Simulation summary

- AlB2P3 in P3m1, trigonal, [0001] axis strained uniaxially by +0.5%: GLLB-SC hole effective mass (harmonic mean over directions) 0.380 m0